First-principles data

NiFeO(AsO4) (Imma) by r2SCAN -> mean atomic volume 11.8 Å³ per atom
MnTiB4 (#191) by r2SCAN -> mean atomic volume 8.2 Å³ per atom